Relaxed structures from a DFT study of one Zn atom on free-standing monolayer 1H-MoSe2 with O in place of one Se of the upper face

They can include metastable forms and reference structures, such as a clean host or a free molecule. Learned potentials proposed many of the starting structures, and made any amorphous part.

A slab (Mo27OSe53Zn), relaxed in r2SCAN+rVV10:
82
Lattice="14.8664 8.5831 0 -14.8664 8.5831 0 0 0 17" pbc="T T F"
Zn 11.575 6.681 5.468
Se 0.022 0.013 7.937
Se -4.946 2.876 8.2
Se -1.642 2.862 8.16
Se 1.679 2.861 8.161
Se 4.979 2.875 8.2
Se -9.89 5.731 8.194
Se -6.591 5.735 8.218
Se -3.288 5.726 8.212
Se 0.018 5.736 8.194
Se 3.322 5.728 8.212
Se 6.623 5.735 8.215
Se 9.917 5.726 8.183
Se -11.549 8.607 8.162
Se -8.246 8.596 8.212
Se -4.938 8.591 8.223
Se -1.636 8.59 8.217
Se 1.671 8.592 8.218
Se 4.971 8.594 8.223
Se 8.276 8.6 8.206
Se 11.585 8.617 8.153
Se 0.018 11.445 8.2
Se -6.589 11.451 8.215
Se -3.281 11.451 8.206
Se 3.315 11.456 8.212
Se 6.621 11.455 8.217
Se -1.611 14.308 8.153
Se 1.657 14.314 8.161
Mo -1.526 0.903 9.748
Mo 0.019 15.394 9.748
Mo 1.565 0.904 9.75
Mo 0.018 3.8 9.82
Mo -11.567 6.699 9.82
Mo 11.602 6.699 9.799
Mo 9.95 9.551 9.849
Mo -1.62 12.425 9.849
Mo -6.589 3.824 9.871
Mo -3.277 3.799 9.851
Mo 3.313 3.801 9.852
Mo 6.624 3.825 9.869
Mo -8.254 6.689 9.867
Mo -4.936 6.679 9.877
Mo -1.631 6.673 9.867
Mo 1.666 6.674 9.867
Mo 4.97 6.681 9.876
Mo 8.287 6.692 9.863
Mo -6.596 9.547 9.876
Mo 0.017 9.548 9.871
Mo 6.629 9.548 9.875
Mo -9.919 9.552 9.852
Mo -3.283 9.55 9.875
Mo 3.316 9.553 9.877
Mo -4.928 12.414 9.863
Mo 1.651 12.429 9.851
Mo 4.963 12.418 9.867
O 0.018 0.011 10.77
Se -1.591 2.775 11.467
Se 1.627 2.778 11.467
Se -4.922 2.859 11.518
Se 4.958 2.863 11.519
Se -6.599 5.733 11.529
Se -3.275 5.701 11.522
Se 0.017 5.69 11.509
Se 3.31 5.704 11.522
Se 6.635 5.735 11.526
Se -9.931 5.754 11.509
Se 9.97 5.757 11.497
Se -11.647 8.603 11.467
Se -8.272 8.598 11.522
Se -4.938 8.593 11.532
Se -1.632 8.585 11.528
Se 1.666 8.586 11.529
Se 4.972 8.594 11.532
Se 8.307 8.597 11.52
Se 11.682 8.597 11.457
Se -6.583 11.462 11.526
Se -3.268 11.479 11.52
Se 0.015 11.474 11.518
Se 3.3 11.48 11.522
Se 6.618 11.461 11.528
Se -1.581 14.402 11.457
Se 1.608 14.401 11.467

A slab (Mo27OSe53Zn), relaxed in r2SCAN+rVV10:
82
Lattice="14.8664 8.5831 0 -14.8664 8.5831 0 0 0 17" pbc="T T F"
Zn -0.002 14.968 5.415
Se -0.004 0.012 7.98
Se -1.665 2.853 8.213
Se 1.658 2.853 8.213
Se -9.909 5.724 8.244
Se -0.003 5.729 8.245
Se 9.902 5.724 8.245
Se -11.569 8.602 8.211
Se 11.562 8.601 8.211
Se -0.003 11.436 8.247
Se -1.651 14.302 8.206
Se 1.644 14.302 8.206
Se -4.966 2.868 8.253
Se 4.959 2.868 8.253
Se -6.61 5.727 8.27
Se -3.308 5.72 8.264
Se 3.302 5.72 8.264
Se 6.603 5.727 8.27
Se -8.265 8.59 8.264
Se -4.959 8.585 8.276
Se -1.657 8.583 8.268
Se 1.651 8.583 8.268
Se 4.953 8.585 8.276
Se 8.259 8.59 8.264
Se -6.609 11.446 8.27
Se -3.304 11.447 8.262
Se 3.297 11.447 8.261
Se 6.602 11.446 8.27
Mo -1.55 0.894 9.801
Mo 1.543 0.894 9.801
Mo -0.003 15.382 9.783
Mo -6.609 3.817 9.924
Mo -3.298 3.792 9.904
Mo -0.004 3.792 9.871
Mo 3.292 3.793 9.904
Mo 6.603 3.817 9.925
Mo -11.586 6.694 9.872
Mo -8.274 6.682 9.919
Mo -4.956 6.673 9.929
Mo -1.652 6.666 9.918
Mo 1.645 6.666 9.919
Mo 4.949 6.673 9.929
Mo 8.267 6.682 9.919
Mo 11.579 6.694 9.872
Mo -9.939 9.545 9.904
Mo -6.616 9.54 9.929
Mo -3.303 9.544 9.928
Mo -0.004 9.54 9.922
Mo 3.297 9.544 9.928
Mo 6.61 9.54 9.929
Mo 9.932 9.545 9.904
Mo -4.95 12.41 9.918
Mo -1.637 12.419 9.9
Mo 1.631 12.419 9.9
Mo 4.943 12.41 9.917
O 14.863 8.58 10.815
Se -1.611 2.768 11.518
Se 1.605 2.768 11.518
Se -11.67 8.595 11.518
Se 11.663 8.595 11.518
Se -1.591 14.395 11.51
Se 1.585 14.394 11.51
Se -4.942 2.854 11.572
Se 4.935 2.854 11.572
Se -9.952 5.746 11.56
Se -6.619 5.726 11.581
Se -3.295 5.695 11.574
Se -0.003 5.682 11.56
Se 3.288 5.695 11.575
Se 6.612 5.726 11.582
Se 9.945 5.746 11.56
Se -8.293 8.591 11.574
Se -4.958 8.586 11.585
Se -1.652 8.578 11.58
Se 1.645 8.578 11.58
Se 4.951 8.586 11.585
Se 8.286 8.591 11.575
Se -6.604 11.454 11.581
Se -3.285 11.472 11.572
Se -0.003 11.467 11.568
Se 3.279 11.472 11.572
Se 6.597 11.454 11.58

A slab (Mo27OSe53Zn), relaxed in r2SCAN+rVV10:
82
Lattice="14.8664 8.5831 0 -14.8664 8.5831 0 0 0 17" pbc="T T F"
Zn 1.883 1.089 5.414
Se 14.836 8.565 7.98
Se -1.687 2.837 8.211
Se 1.637 2.846 8.207
Se 4.942 2.852 8.248
Se -0.024 5.714 8.245
Se 9.885 5.706 8.245
Se -11.583 8.576 8.207
Se 11.544 8.583 8.213
Se -1.661 14.288 8.213
Se 1.615 14.285 8.211
Se 4.937 14.287 8.245
Se -6.63 5.71 8.27
Se -3.329 5.704 8.265
Se 3.283 5.705 8.263
Se 6.586 5.711 8.269
Se -8.284 8.572 8.263
Se -4.978 8.569 8.277
Se -1.677 8.568 8.27
Se 1.631 8.568 8.27
Se 4.933 8.57 8.276
Se 8.24 8.573 8.265
Se -6.627 11.43 8.269
Se -3.321 11.432 8.265
Se -0.023 11.422 8.253
Se 3.276 11.43 8.265
Se 6.583 11.429 8.27
Se 9.881 11.434 8.253
Mo 1.525 0.879 9.784
Mo 13.299 9.463 9.801
Mo -0.021 15.368 9.801
Mo -3.319 3.776 9.904
Mo -0.026 3.776 9.872
Mo 3.274 3.776 9.901
Mo 6.584 3.8 9.923
Mo 1.626 6.649 9.918
Mo -8.295 6.665 9.918
Mo -4.976 6.656 9.93
Mo -1.672 6.651 9.919
Mo 4.931 6.656 9.928
Mo 8.249 6.665 9.919
Mo 11.562 6.674 9.872
Mo -9.959 9.529 9.901
Mo -6.636 9.524 9.929
Mo -3.323 9.528 9.93
Mo -0.023 9.524 9.925
Mo 3.278 9.527 9.929
Mo 6.591 9.523 9.93
Mo 9.914 9.528 9.904
Mo -4.969 12.393 9.919
Mo -1.657 12.404 9.904
Mo 1.612 12.403 9.904
Mo 4.925 12.392 9.919
Mo 8.238 12.383 9.925
Mo 3.258 15.254 9.872
O 14.849 8.572 10.816
Se 1.586 2.748 11.511
Se -1.631 2.753 11.518
Se -11.693 8.581 11.511
Se 11.645 8.579 11.518
Se -1.613 14.377 11.518
Se 1.57 14.376 11.518
Se 4.915 2.837 11.569
Se -6.639 5.71 11.581
Se -3.315 5.679 11.575
Se -0.023 5.665 11.561
Se 3.27 5.677 11.573
Se 6.593 5.709 11.58
Se 9.926 5.73 11.561
Se -8.314 8.575 11.573
Se -4.979 8.57 11.586
Se -1.672 8.561 11.582
Se 1.626 8.56 11.581
Se 4.933 8.568 11.586
Se 8.268 8.573 11.575
Se -6.625 11.437 11.581
Se -0.023 11.449 11.572
Se 6.579 11.436 11.582
Se 9.905 11.42 11.572
Se -3.307 11.455 11.575
Se 3.261 11.454 11.575
Se 4.896 14.312 11.561

A slab (Mo27OSe53Zn), relaxed in r2SCAN+rVV10:
82
Lattice="14.8664 8.5831 0 -14.8664 8.5831 0 0 0 17" pbc="T T F"
Zn -0.002 3.808 5.463
Se -0.001 17.137 7.942
Se -1.671 2.821 8.157
Se 1.669 2.82 8.157
Se -6.61 5.702 8.222
Se -3.31 5.696 8.211
Se -0.001 5.712 8.189
Se 3.308 5.696 8.211
Se 6.608 5.701 8.222
Se -11.568 8.57 8.165
Se -8.265 8.563 8.217
Se -4.958 8.56 8.228
Se -1.656 8.56 8.22
Se 1.654 8.56 8.22
Se 4.956 8.56 8.228
Se 8.263 8.563 8.217
Se 11.566 8.57 8.165
Se -9.904 11.424 8.204
Se -6.606 11.42 8.222
Se -3.3 11.422 8.217
Se -0.001 11.413 8.206
Se 3.298 11.422 8.217
Se 6.604 11.42 8.222
Se 9.902 11.424 8.204
Se -4.96 14.279 8.198
Se -1.639 14.277 8.166
Se 1.637 14.277 8.167
Se 4.958 14.279 8.199
Mo -0.001 3.766 9.805
Mo -13.323 9.449 9.753
Mo 13.321 9.45 9.753
Mo -3.283 15.247 9.825
Mo 3.281 15.247 9.825
Mo -0.001 15.356 9.755
Mo -3.297 3.769 9.853
Mo 3.295 3.769 9.854
Mo -4.955 6.647 9.88
Mo -1.653 6.64 9.868
Mo 1.651 6.64 9.868
Mo 4.953 6.647 9.88
Mo -8.273 6.655 9.872
Mo 8.271 6.655 9.872
Mo -9.939 9.518 9.855
Mo -6.616 9.514 9.881
Mo -3.302 9.518 9.881
Mo -0.001 9.513 9.875
Mo 3.3 9.518 9.881
Mo 6.613 9.514 9.881
Mo 9.937 9.518 9.855
Mo -8.261 12.374 9.876
Mo -4.948 12.383 9.872
Mo -1.636 12.393 9.857
Mo 1.634 12.393 9.857
Mo 4.946 12.383 9.872
Mo 8.259 12.374 9.876
O -0.001 17.142 10.775
Se -1.605 2.747 11.462
Se 1.603 2.747 11.462
Se -6.617 5.7 11.533
Se -3.294 5.669 11.524
Se -0.001 5.65 11.503
Se 3.291 5.67 11.525
Se 6.615 5.7 11.533
Se -1.65 8.549 11.531
Se 1.648 8.549 11.531
Se -11.669 8.569 11.471
Se -8.293 8.565 11.526
Se -4.957 8.559 11.537
Se 4.955 8.559 11.537
Se 8.291 8.565 11.526
Se 11.667 8.569 11.471
Se -9.931 11.412 11.522
Se -6.604 11.427 11.534
Se -3.285 11.444 11.527
Se -0.001 11.438 11.524
Se 3.283 11.444 11.527
Se 6.601 11.427 11.534
Se 9.928 11.412 11.522
Se -4.92 14.303 11.514
Se 4.917 14.303 11.514
Se -1.594 14.365 11.472
Se 1.592 14.365 11.472

A slab (Mo27OSe53Zn), relaxed in r2SCAN+rVV10:
82
Lattice="14.8664 8.5831 0 -14.8664 8.5831 0 0 0 17" pbc="T T F"
Se -0.003 0.003 5.957
Se -4.966 2.868 6.205
Se -1.665 2.855 6.166
Se 1.659 2.855 6.166
Se 4.96 2.868 6.205
Se -9.913 5.724 6.201
Se -6.612 5.728 6.222
Se -3.309 5.72 6.217
Se -0.003 5.726 6.201
Se 3.303 5.72 6.217
Se 6.606 5.727 6.222
Se 9.907 5.724 6.201
Se -11.568 8.599 6.166
Se -8.265 8.59 6.217
Se -4.958 8.586 6.228
Se -1.657 8.583 6.222
Se 1.651 8.583 6.222
Se 4.953 8.585 6.228
Se 8.259 8.59 6.217
Se 11.563 8.598 6.166
Se -6.607 11.446 6.222
Se -3.301 11.447 6.217
Se -0.003 11.438 6.204
Se 3.296 11.447 6.217
Se 6.601 11.446 6.222
Se -1.642 14.303 6.166
Se 1.637 14.303 6.166
Mo -1.557 0.899 7.753
Mo 1.551 0.899 7.753
Mo -0.003 3.789 7.83
Mo -11.59 6.692 7.83
Mo 11.584 6.692 7.83
Mo -0.003 15.374 7.753
Mo -6.61 3.817 7.876
Mo -3.3 3.792 7.854
Mo 3.294 3.792 7.854
Mo 6.604 3.817 7.876
Mo -8.275 6.682 7.872
Mo -4.956 6.673 7.881
Mo -1.652 6.665 7.872
Mo 1.646 6.665 7.872
Mo 4.951 6.673 7.881
Mo 8.269 6.682 7.872
Mo -9.939 9.546 7.854
Mo -6.616 9.54 7.881
Mo -3.303 9.544 7.881
Mo -0.003 9.54 7.876
Mo 3.297 9.544 7.881
Mo 6.61 9.54 7.881
Mo 9.934 9.546 7.854
Mo -4.949 12.409 7.872
Mo -1.636 12.419 7.854
Mo 1.63 12.419 7.854
Mo 4.943 12.409 7.872
O -0.003 0.002 8.801
Se -1.611 2.768 9.48
Se 1.606 2.768 9.48
Se -4.943 2.855 9.525
Se 4.938 2.855 9.525
Se -9.951 5.746 9.515
Se -6.619 5.727 9.533
Se -3.296 5.694 9.526
Se -0.003 5.682 9.515
Se 3.29 5.694 9.526
Se 6.614 5.726 9.534
Se 9.945 5.746 9.515
Se -11.67 8.595 9.48
Se -8.294 8.591 9.526
Se -4.958 8.586 9.538
Se -1.652 8.577 9.533
Se 1.646 8.577 9.533
Se 4.953 8.586 9.538
Se 8.288 8.591 9.526
Se 11.664 8.595 9.48
Se -6.604 11.454 9.533
Se -3.285 11.471 9.526
Se -0.003 11.464 9.524
Se 3.28 11.471 9.526
Se 6.598 11.454 9.533
Se -1.594 14.393 9.48
Se 1.588 14.393 9.48
Zn 0 0 11.043

A slab (Mo27OSe53Zn), relaxed in r2SCAN+rVV10:
82
Lattice="14.8664 8.5831 0 -14.8664 8.5831 0 0 0 17" pbc="T T F"
Se 14.558 8.503 6.622
Se 11.35 8.537 6.836
Se -1.749 2.852 6.896
Se 1.654 2.984 6.915
Se 9.799 5.68 6.92
Se -0.024 5.767 6.945
Se 3.258 5.915 6.882
Se -7.999 8.447 6.861
Se -11.29 8.478 6.874
Se 8.149 8.555 6.936
Se -3.335 11.44 6.948
Se 9.867 11.409 6.938
Se -1.757 14.269 6.881
Se -6.528 5.647 6.951
Se -9.84 5.691 6.973
Se -3.285 5.711 6.955
Se 6.518 5.693 6.959
Se -4.872 8.554 6.963
Se -1.639 8.612 6.958
Se 4.898 8.641 6.971
Se 1.61 8.674 6.964
Se -10.01 11.366 7.026
Se -6.647 11.412 6.958
Se 6.583 11.435 6.957
Se -0.016 11.511 6.955
Se 3.259 11.516 6.97
Se 1.586 14.435 6.958
Zn 0.636 1.134 8.527
Mo 11.455 6.661 8.541
Mo 12.987 9.433 8.466
Mo -0.211 15.362 8.506
Mo -3.339 3.778 8.593
Mo -0.108 3.843 8.577
Mo 3.2 4.16 8.61
Mo -8.122 6.617 8.622
Mo -4.91 6.638 8.624
Mo -11.497 6.679 8.603
Mo -1.65 6.698 8.617
Mo 4.895 6.726 8.624
Mo 8.171 6.654 8.6
Mo 1.623 6.766 8.62
Mo -9.514 9.241 8.611
Mo -6.519 9.491 8.622
Mo -3.273 9.547 8.622
Mo 6.56 9.546 8.622
Mo 9.811 9.487 8.584
Mo -0.026 9.608 8.624
Mo 3.252 9.61 8.631
Mo -11.797 10.212 8.589
Mo -8.301 12.368 8.614
Mo -5.003 12.378 8.602
Mo -1.7 12.428 8.596
Mo 4.954 12.394 8.626
Mo 8.258 12.351 8.618
Mo 1.606 12.505 8.613
O 14.434 8.448 9.568
Se -1.707 2.738 10.201
Se 1.606 2.913 10.247
Se 9.847 5.711 10.24
Se 11.461 8.535 10.231
Se -10.021 11.364 10.191
Se -1.739 14.361 10.224
Se 1.523 14.518 10.197
Se -6.528 5.641 10.295
Se -9.855 5.704 10.262
Se -3.273 5.678 10.272
Se -0.027 5.726 10.266
Se 6.539 5.694 10.268
Se -11.32 8.488 10.321
Se -4.871 8.556 10.285
Se -1.64 8.606 10.287
Se 4.907 8.638 10.284
Se 8.19 8.551 10.271
Se 1.604 8.668 10.29
Se -6.637 11.427 10.268
Se 6.592 11.435 10.289
Se 9.894 11.384 10.26
Se -3.327 11.469 10.268
Se -0.03 11.537 10.27
Se 3.247 11.533 10.281
Se 3.251 5.896 10.359
Se -8.011 8.454 10.378
